DFT results

compound, space group, theory, spin splitting between the valence band edges [eV], CBM offset between the two spin channels [eV]
Cs5Tl2Br12, "P-1, No. 2", r2SCAN+rVV10, 0.21, 0.46
KV6O11, "P21, No. 4", r2SCAN+U, 2.19, 0.78
K3Pb2US6, "C2/m, No. 12", r2SCAN+rVV10, 0.09, 0.32
La2AgPdO6, "P-1, No. 2", DFT (r2SCAN), 0.20, 1.20
CoMnSc2O6, P21/c, r2SCAN+U, 0.12, 0.70
Pb2MnAlO2(BO3)2, "P21/c, No. 14", r2SCAN+U, 0.97, 0.91
LiTl2V3F12, "R-3m, No. 166", r2SCAN+U, 3.19, 1.33
K2NaNpF6, P21/c, r2SCAN+U, 5.02, 0.16
AgAu2F8, P21/c, DFT (r2SCAN), 0.16, 1.77
K2LaPuS4, "P2/m, No. 10", r2SCAN+rVV10, 1.60, 0.77
Li4Mn3O7, P-1, r2SCAN+U, 0.00, 0.57
Rb2SrUS4, "P2/m, No. 10", r2SCAN+rVV10, 1.45, 0.90
Ba3Cu3Sc3InO12, "I222, No. 23", r2SCAN+U, 0.69, 1.58
V3O4F2, "P21, No. 4", r2SCAN+U, 2.18, 1.24
Rb3UCl7, Cm, r2SCAN+U, 0.41, 1.04
Rb2TlNpF8, "I-4m2, No. 119", r2SCAN+U, 0.19, 1.36
Sr2SnVO6, "P21/c, No. 14", r2SCAN+U, 1.32, 0.77
Ni5(SeO3)4Cl2, P-1, r2SCAN+U, 0.03, 0.42
Na2AgPuBr6, "P21/c, No. 14", r2SCAN+U, 0.37, 1.57
C16H20MnN6O8, "P-1, No. 2", r2SCAN+rVV10, 1.07, 0.02
CuMg30MnO32, P4/mmm, r2SCAN+U, 0.66, 3.15
CoCr2Ti3(PO4)6, "P1, No. 1", r2SCAN+U, 1.14, 0.02
SrNi2O4, "P21/m, No. 11", r2SCAN+U, 0.96, 1.36
Cs2AgCeBr6, Fm-3m, r2SCAN+U, 0.73, 0.89
LaCe3Ti4O12, "Pm, No. 6", r2SCAN+U, 3.37, 0.42
ZnNiO(AsO4), "Pnma, No. 62", r2SCAN+U, 0.24, 1.98
SrHgNpBr6, "P312, No. 149", r2SCAN+rVV10, 0.10, 0.71
RaRu2Xe5F22, "Fmmm, No. 69", DFT (r2SCAN), 0.25, 1.07
Cs2Fe(SO4)2·6H2O, "P21/c, No. 14", r2SCAN+U, 1.48, 0.09
ZnCr2PaO8, "F222, No. 22", r2SCAN+U, 1.85, 0.80
Ce2Ge3O9, P-1, r2SCAN+U, 2.66, 0.06
Li2PuF8, "I4/mmm, No. 139", r2SCAN+U, 0.10, 1.53